Simulation summary

- Ta3Nb (Fm-3m): DFT-r2SCAN heat of formation 0.00 eV atom⁻¹
- tetragonal RaIF (P4/nmm): r2SCAN+rVV10 heat of formation -3.17 eV atom⁻¹